Calculations on stannite ZnCu₂SiTe₄ in I4̄2m, tetragonal with AMSET without the carriers' screening of phonons (r²SCAN's bands fitted to HSE06's, with spin-orbit coupling) yield a Fröhlich scattering fraction for holes in the impurity-free crystal at 300 K of 92 %, an AMSET p-type PF_best/PF_worst at 300 K and the optimal doping for the best axis of 1.1, a maximum p-type power factor along the best axis at 300 K from AMSET of 21.4 μW/(cm K²), an AMSET electrical conductivity at 300 K for a hole concentration of 10¹⁹ cm⁻³ of 237 S/cm and a μp from AMSET at 300 K and 10¹⁹ holes/cm³ of 148 cm²/Vs. Calculations on BeAg₂GeSe₄ in I4̄, tetragonal with AMSET without the carriers' screening of phonons (r²SCAN's bands fitted to HSE06's, with spin-orbit coupling) yield a Fröhlich scattering fraction for holes in the impurity-free crystal at 300 K of 92 %, an AMSET p-type PF_best/PF_worst at 300 K and the optimal doping for the best axis of 1.6, a maximum p-type power factor along the best axis at 300 K from AMSET of 5.9 μW/(cm K²), an AMSET electrical conductivity at 300 K for a hole concentration of 10¹⁹ cm⁻³ of 57 S/cm and a μp from AMSET at 300 K and 10¹⁹ holes/cm³ of 36 cm²/Vs. With AMSET without the carriers' screening of phonons (r²SCAN's bands fitted to HSE06's, with spin-orbit coupling), we obtain for chalcopyrite lithium indium ditelluride a Fröhlich scattering fraction for holes in the impurity-free crystal at 300 K of 96 %, an AMSET p-type PF_best/PF_worst at 300 K and the optimal doping for the best axis of 1.1, a maximum p-type power factor along the best axis at 300 K from AMSET of 6.0 μW/(cm K²), an AMSET electrical conductivity at 300 K for a hole concentration of 10¹⁹ cm⁻³ of 37 S/cm and a μp from AMSET at 300 K and 10¹⁹ holes/cm³ of 23 cm²/Vs. With AMSET without the carriers' screening of phonons (r²SCAN's bands fitted to HSE06's, with spin-orbit coupling), we obtain for chalcopyrite SnMgP₂ a Fröhlich scattering fraction for holes in the impurity-free crystal at 300 K of 90 %, an AMSET p-type PF_best/PF_worst at 300 K and the optimal doping for the best axis of 1.1, a maximum p-type power factor along the best axis at 300 K from AMSET of 14.7 μW/(cm K²), an AMSET electrical conductivity at 300 K for a hole concentration of 10¹⁹ cm⁻³ of 74 S/cm and a μp from AMSET at 300 K and 10¹⁹ holes/cm³ of 46 cm²/Vs. Calculations on the yttrium copper scandium telluride YCu₂ScTe₄ in P2/m, monoclinic with AMSET without the carriers' screening of phonons (r²SCAN's bands fitted to HSE06's, with spin-orbit coupling) yield a Fröhlich scattering fraction for holes in the impurity-free crystal at 300 K of 99 %, an AMSET p-type PF_best/PF_worst at 300 K and the optimal doping for the best axis of 1.1, a maximum p-type power factor along the best axis at 300 K from AMSET of 8.0 μW/(cm K²), an AMSET electrical conductivity at 300 K for a hole concentration of 10¹⁹ cm⁻³ of 155 S/cm and a μp from AMSET at 300 K and 10¹⁹ holes/cm³ of 97 cm²/Vs. With AMSET without the carriers' screening of phonons (r²SCAN's bands fitted to HSE06's, with spin-orbit coupling), we obtain for the strontium gallium nitride SrGa₂N₂ in R3̄m, rhombohedral a Fröhlich scattering fraction for holes in the impurity-free crystal at 300 K of 98 %, an AMSET p-type PF_best/PF_worst at 300 K and the optimal doping for the best axis of 6.4, a maximum p-type power factor along the best axis at 300 K from AMSET of 13.6 μW/(cm K²), an AMSET electrical conductivity at 300 K for a hole concentration of 10¹⁹ cm⁻³ of 183 S/cm and a μp from AMSET at 300 K and 10¹⁹ holes/cm³ of 114 cm²/Vs. Calculations on the silver mercury aluminum telluride AgHg₂AlTe₄ in I4̄2m, tetragonal with AMSET without the carriers' screening of phonons (r²SCAN's bands fitted to HSE06's, with spin-orbit coupling) yield a Fröhlich scattering fraction for holes in the impurity-free crystal at 300 K of 96 %, an AMSET p-type PF_best/PF_worst at 300 K and the optimal doping for the best axis of 1.0, a maximum p-type power factor along the best axis at 300 K from AMSET of 7.0 μW/(cm K²), an AMSET electrical conductivity at 300 K for a hole concentration of 10¹⁹ cm⁻³ of 52 S/cm and a μp from AMSET at 300 K and 10¹⁹ holes/cm³ of 33 cm²/Vs. Calculations on ZnInON in Pca21 with AMSET without the carriers' screening of phonons (r²SCAN's bands fitted to HSE06's, with spin-orbit coupling) yield a Fröhlich scattering fraction for holes in the impurity-free crystal at 300 K of 63 %, an AMSET p-type PF_best/PF_worst at 300 K and the optimal doping for the best axis of 6.3, a maximum p-type power factor along the best axis at 300 K from AMSET of 12.5 μW/(cm K²), an AMSET electrical conductivity at 300 K for a hole concentration of 10¹⁹ cm⁻³ of 16 S/cm and a μp from AMSET at 300 K and 10¹⁹ holes/cm³ of 10 cm²/Vs.